## WIrO5 [Amm2, #38]
PET-MAD-S 1.6 (machine-learned potential) results
lowest optical phonon frequency at Γ (imaginary shown as negative): 71.48 cm-1

## alumotantite (TaAlO4)
MACE-MPA-0 (machine-learned potential) results
lowest optical phonon frequency at Γ (imaginary shown as negative): 82.33 cm-1

## ordered InAs0.5Sb0.5 [P3m1, #156], at 3 GPa
PET-OMAD-S (machine-learned potential) results
lowest optical phonon frequency at Γ (imaginary shown as negative): 30.65 cm-1

## lonsdaleite (C) [P63/mmc, #194]
PBEsol results
lowest optical phonon frequency at Γ (imaginary shown as negative): 521.9 cm-1

## VLiO2 [R-3m, #166], -2% uniaxial deformation along [0001]
PBEsol results
lowest optical phonon frequency at Γ (imaginary shown as negative): 296.2 cm-1

## L12 Au3Pd [Pm-3m, #221], +3% [001] uniaxial strain, lateral dimensions fixed
PET-OMat-S (machine-learned potential) results
lowest optical phonon frequency at Γ (imaginary shown as negative): 76.15 cm-1

## CaNi4PbSi2 [P-6m2]
SevenNet-0 (machine-learned potential) results
lowest optical phonon frequency at Γ (imaginary shown as negative): 51.30 cm-1

## CaH2O2, atomically thin sheet
PBEsol results
lowest optical phonon frequency at Γ (imaginary shown as negative): 246.1 cm-1

## In4Ga4SSe7 [P3m1]
PET-OMAD-S+D3(BJ) (machine-learned potential) results
lowest optical phonon frequency at Γ (imaginary shown as negative): 15.88 cm-1

## CuNa2SbO4 [P-6m2, #187]
SevenNet-0 (machine-learned potential) results
lowest optical phonon frequency at Γ (imaginary shown as negative): -45.91 cm-1

## γ-TiH [P42/mmc, #131], (001) biaxial strain, ε = -1.2%
MACE-MPA-0 (machine-learned potential) results
lowest optical phonon frequency at Γ (imaginary shown as negative): 173.1 cm-1

## tetragonal FeS
r2SCAN+rVV10 results
lowest optical phonon frequency at Γ (imaginary shown as negative): 261.3 cm-1

## AgNaO [F-43m, #216], (001) biaxial strain, ε = +1%
PET-MAD-S 1.6 (machine-learned potential) results
lowest optical phonon frequency at Γ (imaginary shown as negative): 114.1 cm-1

## La2Si2O7 [Fd-3m, #227], -2.4% [001] uniaxial strain, lateral dimensions fixed
r2SCAN+rVV10 results
lowest optical phonon frequency at Γ (imaginary shown as negative): 40.93 cm-1

## ZrCoP2 [P4/nmm, #129], +3% [001] uniaxial strain, lateral dimensions fixed
PBE results
lowest optical phonon frequency at Γ (imaginary shown as negative): 90.15 cm-1

## ordered Si0.5Ge0.5 [Imm2, #44], (001) biaxial strain, ε = +2%
PBE results
lowest optical phonon frequency at Γ (imaginary shown as negative): 63.75 cm-1

## AlCuTe2 [P3m1, #156], (0001) biaxial strain, ε = -0.5%
PBEsol results
lowest optical phonon frequency at Γ (imaginary shown as negative): 33.12 cm-1

## GeZrO4 [P-4m2]
TPSS results
lowest optical phonon frequency at Γ (imaginary shown as negative): -90.89 cm-1

## YSi2TaO8 [I-4m2, #119]
SevenNet-l3i5 (machine-learned potential) results
lowest optical phonon frequency at Γ (imaginary shown as negative): 118.8 cm-1

## alpha-B, -2.4% equibiaxial strain in (10-10), other strain components zero
PBEsol results
lowest optical phonon frequency at Γ (imaginary shown as negative): 486.9 cm-1
⟨ε∞⟩: 9.590
zero-frequency electronic refractive index (directional average): 3.097
observed: unstrained B (beta-rhombohedral, R-3m): electronic permittivity 8.4 (polycrystal, short-wavelength side of the 21 um absorption band); unstrained B (phase not stated): refractive index 3.4

## TiSTe [P3m1]
rVV10 results
lowest optical phonon frequency at Γ (imaginary shown as negative): 108.1 cm-1

## ZrSi5N8 [I-4, #82], same cell size and shape as GeSi5N8
PET-MAD-S 1.6 (machine-learned potential) results
lowest optical phonon frequency at Γ (imaginary shown as negative): -57.72 cm-1

## WTi [Cmmm, #65], +3.6% [010]/[100] shear strain
PBEsol results
lowest optical phonon frequency at Γ (imaginary shown as negative): 152.4 cm-1

## TaZrSi2 [R-3m, #166]
PET-MAD-S 1.6 (machine-learned potential) results
lowest optical phonon frequency at Γ (imaginary shown as negative): 145.7 cm-1